DFT results

Q: What does r²SCAN give for amorphous hafnium lutetium aluminum oxide (Hf0.57Lu0.38Al0.05O1.785) (remark: a learned potential made the glass)?
A: The εs is 16.9.